Computed values

Formula & System & Theory & Remark & ⁷¹Ga quadrupolar coupling constant C_Q [MHz] & Quadrupole asymmetry parameter η \\
\hline
low-density amorphous structure of InGaZnO₄ at 5.53 grams per cubic centimetre & Ga atom (bonded to 4 O; to 5 O without the defect; 2.45 Å from the defect) at an O vacancy holding one H (charge -1; as H on metal; the missing O was bonded to 1 In, 2 Ga and 1 Zn; nearest metals Ga at 1.8 Å, In at 2.5 Å, Ga at 2.5 Å, Zn at 2.7 Å and Zn at 2.9 Å) & r2SCAN meta-GGA & such values missed their lab check; a learned potential made the glass; it may ionize in a larger cell; metals trap two of the electrons, and in HSE06 such forms are almost never as stable as charge +1; includes a lasting rearrangement of the glass & 20.0 & 0.61 \\